Compound & System & Theory & Remark & Result \\
\hline
polar Pca2₁ ZrO$_2$ containing Ba on 3.12% of cation sites together with compensating O-site vacancies on 1.56% of O sites & (001) layer strained biaxially by 0%, random alloy modelled by a single Zr$_{31}$BaO$_{63}$ SQS, no domain walls, long axis as 1 and polarization direction as 3, fluorite taken as the nonpolar reference & r2SCAN+rVV10 & not checked against measurements & elastic constant C$_{11}$ 356 GPa; elastic constant C$_{22}$ 349 GPa; elastic constant C$_{33}$ 351 GPa; elastic constant C$_{23}$ 115 GPa; elastic constant C$_{13}$ 104 GPa; elastic constant C$_{12}$ 134 GPa \\
wurtzite Al$_{0.75}$Sc$_{0.25}$N in which Zn replaces 4.17% of the cations and O replaces 4.17% of the anions & fully relaxed, single Al$_{34}$Sc$_{12}$Zn$_2$N$_{46}$O$_2$ SQS, single domain & r2SCAN+rVV10 & not checked against measurements & elastic constant C$_{11}$ 320 GPa; elastic constant C$_{12}$ 145 GPa; elastic constant C$_{13}$ 128 GPa; elastic constant C$_{33}$ 247 GPa; elastic constant C$_{44}$ 101 GPa \\
wurtzite-structure Al$_{0.75}$Sc$_{0.25}$N with 6.25% cation-site occupancy by hafnium and 2.08% charge-compensating metal-site vacancies & (0001) thin film under -1% biaxial strain, one quasirandom Al$_{32}$Sc$_{12}$Hf$_3$N$_{48}$ supercell, monodomain state & DFT-r2SCAN & not checked against measurements & elastic constant C$_{11}$ 314 GPa; elastic constant C$_{12}$ 159 GPa; elastic constant C$_{13}$ 127 GPa; elastic constant C$_{33}$ 232 GPa; elastic constant C$_{44}$ 100 GPa \\
Zn/Ti co-substituted wurtzite AlN with cation-site fractions of 8.33% Zn and 8.33% Ti & (0001) thin film under -3% biaxial strain, one quasirandom Al$_{40}$Zn$_4$Ti$_4$N$_{48}$ supercell, monodomain state & DFT-r2SCAN & not checked against measurements & elastic constant C$_{11}$ 421 GPa; elastic constant C$_{12}$ 182 GPa; elastic constant C$_{13}$ 121 GPa; elastic constant C$_{33}$ 415 GPa; elastic constant C$_{44}$ 96 GPa \\
polar Pca2₁ HfO$_2$ containing Nd on 6.25% of cation sites together with compensating O-site vacancies on 1.56% of O sites & zero external stress, one Hf$_{30}$Nd$_2$O$_{63}$ SQS supercell, one domain, index 1 for the long axis and 3 for the polar axis, pointing along P relative to fluorite & DFT-HSE06 & not checked against measurements & elastic constant C$_{11}$ 344 GPa; elastic constant C$_{22}$ 390 GPa; elastic constant C$_{33}$ 388 GPa; elastic constant C$_{23}$ 126 GPa; elastic constant C$_{13}$ 101 GPa; elastic constant C$_{12}$ 133 GPa \\
wurtzite Al0.83Sc0.17N with Lu on 16.7% of the cation sites & stress-free, one quasi-random Al32Sc8Lu8N48 cell, single domain & DFT-PBEsol & not checked against measurements & elastic constant C$_{11}$ 278 GPa; elastic constant C$_{12}$ 143 GPa; elastic constant C$_{13}$ 128 GPa; elastic constant C$_{33}$ 201 GPa; elastic constant C$_{44}$ 90 GPa \\
wurtzite Al0.83Sc0.17N with La on 4.17% of the cation sites & stress-free, one quasi-random Al38Sc8La2N48 cell, single domain & DFT-PBEsol & not checked against measurements & elastic constant C$_{11}$ 299 GPa; elastic constant C$_{12}$ 138 GPa; elastic constant C$_{13}$ 119 GPa; elastic constant C$_{33}$ 256 GPa; elastic constant C$_{44}$ 87 GPa \\
B-doped wurtzite Al$_{0.67}$Sc$_{0.33}$N with B on 8.33% of cation sites & (0001) thin film under +2% biaxial strain, one quasirandom Al$_{28}$Sc$_{16}$B$_4$N$_{48}$ supercell, monodomain state & DFT-r2SCAN & not checked against measurements & elastic constant C$_{11}$ 285 GPa; elastic constant C$_{12}$ 133 GPa; elastic constant C$_{13}$ 119 GPa; elastic constant C$_{33}$ 166 GPa; elastic constant C$_{44}$ 111 GPa \\